{"formula": "FE Hf0.5Zr0.5O2(111) (Pca2_1) between (111)-oriented rhodium plates with no voltage across them", "case": "6 cation planes thick, ordered alloy, fcc Rh strained to fit the film, abrupt single-domain model, polarization counted from cubic fluorite, with 1 O removed for each outermost cation at its top interface, polarized away from the top interface", "xc": "PBEsol on r2SCAN+rVV10 geometries", "remark": "not checked against measurements", "electric field across the film thickness (negative when opposing the polarisation) [MV/cm]": 2.7}